DFT results

r2SCAN meta-GGA gives MnZn2Al [P4/mmm, No. 123] a mean Bader charge (Mn) of 0.05 e, a mean Bader charge (Zn) of -0.43 e and a mean Bader charge (Al) of 0.80 e. r2SCAN meta-GGA gives Ba3In2Sn2 [Immm, No. 71] a mean Bader charge (Ba) of 1.22 e, a mean Bader charge (In) of -0.55 e and a mean Bader charge (Sn) of -1.28 e.